Task: estimate the r2SCAN+rVV10 result for the Wulff shape of wurtzite (P63mc) ZnO (with water at a chemical potential of -1.0 eV from a free molecule's energy at 0 K, built from the faces (0001), (10-10), (11-20)) (remark: not checked against measurements).
Answer: area share of the (10-10) faces 66 %, area share of the (0001) faces 28 % and area share of the (11-20) faces 6.0 %